First-principles data

crystal	space group	system	theory	remark	highest-frequency Γ mode without LO–TO splitting [cm^-1]
AlPd7	No. 225	-	PET-OMat-S (machine-learned potential)	without LO-TO splitting	231
XeF2	No. 139	-	r2SCAN+D3(BJ)	without LO-TO splitting	489
NiRhSc2	No. 123	at the lattice parameters of Sc2RhPd	HSE06 hybrid DFT	without LO-TO splitting	292
ordered Ba0.5Sr0.5SnN2	No. 82	+1% strain along the [110] axis, no transverse cell relaxation	GGA-PBEsol	without LO-TO splitting	645
Al3PAsSb	No. 20	-	r2SCAN meta-GGA	without LO-TO splitting	420
PbBr2	No. 156	-	DFT-LDA	without LO-TO splitting	161
LaCoP	I41md	+1.6% biaxial strain in the (001) plane, other dimensions held	GGA-PBEsol	without LO-TO splitting	306
TlAlSc2	No. 225	-	HSE06 hybrid DFT	without LO-TO splitting	237
ordered ZnS0.25Se0.75	No. 121	-	r2SCAN meta-GGA	without LO-TO splitting	295
In4NP3	No. 160	-	GGA-PBEsol	without LO-TO splitting	492
ordered Si0.5Ge0.1Sn0.4	No. 160	at a pressure of 1 GPa	MACE-MPA-0 (machine-learned potential)	without LO-TO splitting	408
VSe	No. 187	-	HSE06 hybrid DFT	without LO-TO splitting	324